compound, system, method, remark, result
amorphous SiO₂ with 4.1×10¹⁴ OH/cm², "bis(1-dimethylamino-2-propoxo)nickel adsorbed on a full inhibitor layer of (dimethylamino)trimethylsilane (bound by SiMe3(NMe2) + H* → SiC3H9* + C2H7N; 2.8 per nm²), less one molecule per cell,, 1.45 nm² slab cell, gas phase at 10 Pa", transition-state theory on rev-vdW-DF2//r²SCAN+rVV10, not checked against measurements; one patch of a glass that a learned potential made; the slab has a lower form; with estimated vibrations, "log₁₀ of the equilibrium fractional surface coverage of the undissociated molecule at 250 °C, reactions excluded -8.3"
clean (0001) surface of ruthenium, "reaction [C5H14NSi]* + Ta(NtBu)(NMe2)3 → NMe2* + [C5H14NSi]Ta(NtBu)(NMe2)2* (Ta(NtBu)(NMe2)3 = (tert-butylimido)tris(dimethylamido)tantalum) at a full inhibitor layer of (dimethylamino)trimethylsilane (bound by SiMe3(NMe2) → SiC5H14N* + ½ H2; 1.9 per nm²), 1.57 nm² slab cell, gas phase at 10 Pa", transition-state theory on rev-vdW-DF2//r²SCAN+rVV10, "not checked against measurements; from a constrained structure, not a true saddle; with estimated vibrations", log10[k(250 °C)/s⁻¹] for the adsorbed precursor state reacting -21.4
"W(110), with half a layer of O in threefold hollows (2×1)", "RuO4 adsorbed, 1.13 nm² cell", r²SCAN+rVV10, a bond of the adsorbed molecule is much longer than in the gas; includes a rearrangement of the surface, d_min(O_molecule–W_surface) 2.06 angstrom; d_min(Ru_molecule–W_surface) 2.80 angstrom; relative lengthening of the molecule's most elongated Ru-O bond upon adsorption 25 %; q_Bader of the adsorbed molecule -2.48 e
"hydroxylated (-111) surface of monoclinic HfO₂ with terminal and bridging OH coverages of 2.3 and 2.3 nm⁻², respectively", "reaction MoF6 → MoF5* + F*, simulation cell cross-section 1.31 nm²", HSE06-D3(BJ)//r²SCAN+rVV10, not checked against measurements; other bonds change too, "ΔE, separated reactants → adsorbed products -2.23 eV"
bare TiN(100), "tricarbonyl(trimethylenemethane)ruthenium adsorbed on a full inhibitor layer of imidazole (bound by imidazole → C3H3N2* + ½ H2; 3.9 per nm²), less one molecule per cell,, 1.78 nm² cell", optB88-vdW//r²SCAN+rVV10, not checked against measurements, "adsorption energy for molecular (undissociated) adsorption, negative if favorable -1.40 eV"
clean (111) surface of copper, "reaction HfCp(NMe2)3 → Hf(C5H5)(NMe2)2* + NMe2* (HfCp(NMe2)3 = (cyclopentadienyl)tris(dimethylamido)hafnium) at a full inhibitor layer of butyltrihydroxysilane (bound by Si(nBu)(OH)3 → SiC4H11O3* + ½ H2; 5.4 per nm²), less one molecule per cell,, 1.48 nm² slab cell, gas phase at 10 Pa", transition-state theory on rev-vdW-DF2//r²SCAN+rVV10, "not checked against measurements; a surface atom is drawn up, over an unknown barrier; from a constrained structure, not a true saddle; the final products' energy is unknown; the inhibitors move aside, over an unknown barrier; the reference layer relaxed to a lower form; with estimated vibrations", "base-10 logarithm of the per-site net rate in s⁻¹ at 150 °C, assuming no competing reactions -48.4; base-10 logarithm of the per-site net rate in s⁻¹ at 250 °C, assuming no competing reactions -40.2; base-10 logarithm of the per-site net rate in s⁻¹ at 350 °C, assuming no competing reactions -34.6"